Within r2SCAN, the (101) surface of ZrMnGe (Pnma) (remark: on (101), O next to Zr, H to Mn and Zr) is found to have a dissociation barrier of adsorbed H₂O (r2SCAN) of 0.34 eV and a r2SCAN transition-state energy for H₂O dissociation of -0.671 eV.